Compound & Space group & Functional & Result \\
\hline
C14H10O5 & #15 & r²SCAN+rVV10 shifted to the HSE06 gap & refractive index n (λ → ∞) 1.79; ε_∞ 3.22; 589 nm refractive index 1.85; static electronic birefringence 0.347; double refraction for 589 nm light 0.396; Abbe number (ν_d) 17 \\
BaCa6O(PO4)4 & R-3m & r²SCAN shifted to the HSE06 gap & refractive index n (λ → ∞) 1.68; ε_∞ 2.83; 589 nm refractive index 1.70; static electronic birefringence 0.006; double refraction for 589 nm light 0.006; Abbe number (ν_d) 67 \\
Cl6CsOs & #166 & r²SCAN+rVV10 shifted to the HSE06 gap & refractive index n (λ → ∞) 2.10; ε_∞ 4.43; 589 nm refractive index 2.46; static electronic birefringence 0.016; double refraction for 589 nm light 0.092; E_onset (direct absorption, α = 1/μm) 2.29 eV \\
C17H13NOS2 & P-1 & r²SCAN+rVV10 shifted to the HSE06 gap & refractive index n (λ → ∞) 2.00; ε_∞ 4.00; 589 nm refractive index 2.21; static electronic birefringence 0.553; double refraction for 589 nm light 0.931; E_onset (direct absorption, α = 1/μm) 2.63 eV \\
BiSiSe3 & R-3 & r²SCAN shifted to the HSE06 gap+SOC & refractive index n (λ → ∞) 3.43; ε_∞ 11.8; 589 nm refractive index 4.17; static electronic birefringence 0.276; double refraction for 589 nm light 0.408; E_onset (direct absorption, α = 1/μm) 1.01 eV \\
C10H8Br2N2Pd & #15 & r²SCAN+rVV10 shifted to the HSE06 gap & refractive index n (λ → ∞) 2.01; ε_∞ 4.06; 589 nm refractive index 2.12; static electronic birefringence 0.558; double refraction for 589 nm light 0.665; Abbe number (ν_d) 11 \\
K3O8P2Sm & #11 & r²SCAN shifted to the HSE06 gap & refractive index n (λ → ∞) 1.64; ε_∞ 2.70; 589 nm refractive index 1.66; static electronic birefringence 0.011; double refraction for 589 nm light 0.012; Abbe number (ν_d) 70 \\
B4CsH16Lu & #88 & r²SCAN shifted to the HSE06 gap & refractive index n (λ → ∞) 1.57; ε_∞ 2.46; 589 nm refractive index 1.59; static electronic birefringence 0.005; double refraction for 589 nm light 0.006; Abbe number (ν_d) 47 \\